Calculated properties

SrBiVO5 (P-1, no. 2), neutral O vacancy (Vac_O) (site 4 of 5), 32-atom supercell, referenced to the pure elements
functional: r²SCAN
E_form: 4.73 eV

VCrFe2 (F-43m, no. 216)
functional: PBEsol
C44: 124.9 GPa
largest on-site spin moment: 1.831 Bohr magnetons
Poisson's ratio (Voigt–Reuss–Hill average): 0.298

CsPbBr3 (R-3c), Ga substituting for Pb, 1 in 6
functional: SOGGA11
remark: doubtful: the moment doesn't fit the electron count, so bands are partly filled on this k-mesh
total spin magnetic moment of the cell: 0.556 Bohr magnetons
largest on-site spin moment: 0.146 Bohr magnetons

HfTa3C2 (P-3m1, no. 164)
functional: r2SCAN+SOC
electronic density of states near the Fermi level (within about 0.4 eV): 0.468 states/eV per atom

ZrNbCo4 (F-43m, no. 216)
functional: LDA
electronic density of states near the Fermi level (within about 0.4 eV): 1.510 states/eV per atom
DOS spin polarization near EF: -5.80 %
largest on-site spin moment: 0.224 Bohr magnetons

Ga7Te10 (R32, no. 155), P dopant on a Te site (P_Te) (site 3 of 5), 1 out of 20
functional: r2SCAN+D4
calculated widest DOS gap near the Fermi level EF: 1.040 eV
calculated HOMO-LUMO energy gap ΔEHL: 0.000 eV

V2Al3(100) (P4/m, no. 83), t_film = 9.0 Å
functional: r2SCAN+rVV10
electronic density of states near the Fermi level (within about 0.2 eV): 0.698 states/eV per atom

MgNi2Cu3 (P6/mmm), Zn substituting for Mg, 1 in 6
functional: SCAN
electronic density of states near the Fermi level (within about 0.4 eV): 0.674 states/eV per atom

Sr2RuAlO6 (Fm-3m), neutral Sr vacancy, 40-atom cell, from the pure elements
functional: HSE06
remark: not the ground state; doubtful: it includes the strain energy of another functional's geometry
E_form: 9.83 eV

C54 RuAl2, Tc dopant on a Ru site (Tc_Ru), 1 out of 8
functional: r2SCAN+SOC
substitutional energy: 0.98 eV

Sc4ZrZn (P4/mmm, no. 123), Ag dopant on a Zn site (Ag_Zn), 1 out of 4
functional: r2SCAN+SOC
electronic density of states near the Fermi level (within about 0.4 eV): 1.251 states/eV per atom

Mg2SnSiP4 (I-4, no. 82), Ge dopant on a Sn site (Ge_Sn), 1 out of 8
functional: LDA
remark: doubtful: it includes the strain energy of another functional's geometry
substitutional energy: 0.03 eV

Ba2AuO2Br(11-20) (R-3m, no. 166), t_film = 6.4 Å
functional: SevenNet-l3i5 (machine-learned potential)
surface energy: 0.41 J/m^2

CrV2MoN4 (P3m1, no. 156)
functional: r²SCAN
electronic density of states near the Fermi level (within about 0.2 eV): 0.436 states/eV per atom
Voigt–Reuss–Hill shear modulus: 256.9 GPa
VRH Young's modulus: 622.6 GPa
C11: 644.0 GPa
C12: 160.4 GPa
C13: 206.0 GPa

Nb2PtAl3(10-10) (P6_3/mmc, no. 194), t_film = 9.0 Å
functional: HSE06
workfunction: 3.95 eV

ZrCd (P4/nmm), (101) surface, 8.7 Å film
functional: r²SCAN
surface energy: 1.41 J/m^2